bare ZnO(10-10) in the wurtzite structure, ordered monolayer of the amine C4H11N (R-NH2 → RNH2*, R = butyl), 4.47 molecules per square nanometre, with 3 in the computational cell
functional: rev-vdW-DF2
remark: this kind of calculation missed its lab check; such changes were mostly too negative
change in work function on coating (the step in the vacuum level, with no band bending): -2.60 eV

bare GaN(10-10) surface, ordered monolayer of the phosphonic acid C10H6F17O3P (R-PO(OH)2 → RPO3H* + H*, R = 1H,1H,2H,2H-perfluorodecyl, H* on a surface anion), 2.43 molecules per square nanometre, with 2 in the computational cell
functional: r2SCAN+rVV10 on rev-vdW-DF2 geometries
remark: this kind of calculation missed its lab check; such changes were mostly too negative; protons moved, so the layer isn't quite the equation's product
change in work function on coating (the step in the vacuum level, with no band bending): 1.39 eV

clean Ta(110) single-crystal surface, ordered monolayer of the phosphonic acid C11H23O3P (R-PO(OH)2 → RPO3H* + ½ H2, R = undec-10-enyl), 4.35 molecules per square nanometre, with 1 in the computational cell
functional: r2SCAN+rVV10 on rev-vdW-DF2 geometries
remark: this kind of calculation missed its lab check; such changes were mostly too negative
change in work function on coating: -2.41 eV

bare AlN(10-10) surface, ordered monolayer of the thiol C6HF5S (R-SH → RS* + H*, R = pentafluorophenyl, H* on a surface anion), 4.32 molecules per square nanometre, with 2 in the computational cell
functional: optB88-vdW on rev-vdW-DF2 geometries
remark: this kind of calculation missed its lab check; such changes were mostly too negative
change in work function on coating (the step in the vacuum level, with no band bending): 1.06 eV

clean Cu(100) single-crystal surface, ordered monolayer of the alcohol C10H5F17O (R-OH → RO* + ½ H2, R = 1H,1H,2H,2H-perfluorodecyl), 2.63 molecules per square nanometre, with 1 in the computational cell
functional: BEEF-vdW on rev-vdW-DF2 geometries
remark: this kind of calculation missed its lab check; such changes were mostly too negative
change in work function on coating: -0.13 eV

monoclinic HfO<sub>2</sub>(-111), hydroxylated with 2.3 singly coordinated (terminal) OH and 2.3 bridging OH per nm², ordered monolayer of the silanetriol C4H12O3Si (O-H* + R-Si(OH)3 → O-Si(OH)2R* + H2O, R = butyl), 4.58 molecules per square nanometre, with 2 in the computational cell
functional: optB88-vdW on rev-vdW-DF2 geometries
remark: this kind of calculation missed its lab check; such changes were mostly too negative; the silanes aren't cross-linked
change in work function on coating (the step in the vacuum level, with no band bending): -1.00 eV

bare RuO<sub>2</sub>(110) surface, ordered monolayer of the sulfonic acid C8H18O3S (R-SO3H → RSO3* + H*, R = octyl, H* on a surface anion), 2.55 molecules per square nanometre, with 1 in the computational cell
functional: rev-vdW-DF2
remark: this kind of calculation missed its lab check; r2SCAN+rVV10's magnetism here may be an artefact; such changes were mostly too negative; without spin, though the layer may be magnetic
change in work function on coating: -1.11 eV

fully H-terminated diamond (111), i.e. one H atop each top-layer C, ordered monolayer of the alkyne C12H5F17 (C-H* + R-C≡CH → C-CH=CHR*, R = 1H,1H,2H,2H-perfluorodecyl), 2.61 molecules per square nanometre, with 1 in the computational cell
functional: rev-vdW-DF2
remark: this kind of calculation missed its lab check; such changes were mostly too negative
change in work function on coating (the step in the vacuum level, with no band bending): 0.17 eV

clean Re(0001) single-crystal surface, ordered monolayer of the carboxylic acid C19H38O2 (R-COOH → RCOO* + ½ H2, R = octadecyl), 4.36 molecules per square nanometre, with 2 in the computational cell
functional: optB88-vdW on rev-vdW-DF2 geometries
remark: this kind of calculation missed its lab check; such changes were mostly too negative; noisy by about 0.05 eV
change in work function on coating: -1.63 eV

bare NiAl(110) surface, ordered monolayer of the phosphonic acid C4H11O3P (R-PO(OH)2 → RPO3* + H2, R = butyl), 3.46 molecules per square nanometre, with 2 in the computational cell
functional: BEEF-vdW on rev-vdW-DF2 geometries
remark: this kind of calculation missed its lab check; such changes were mostly too negative; the molecules pull a cation off the surface, and may etch it
change in work function on coating: -1.65 eV

clean Pt(111) single-crystal surface, ordered monolayer of the sulfonic acid C4H10O3S (R-SO3H → RSO3* + ½ H2, R = butyl), 5 molecules per square nanometre, with 1 in the computational cell
functional: r2SCAN+rVV10 on rev-vdW-DF2 geometries
remark: this kind of calculation missed its lab check; such changes were mostly too negative; includes a rearrangement of the surface
change in work function on coating: -2.43 eV

clean Rh(111) single-crystal surface, ordered monolayer of the phosphonic acid C11H26NO3P (R-PO(OH)2 → RPO3H* + ½ H2, R = 11-aminoundecyl), 4.02 molecules per square nanometre, with 1 in the computational cell
functional: rev-vdW-DF2
remark: this kind of calculation missed its lab check; such changes were mostly too negative
change in work function on coating: -2.07 eV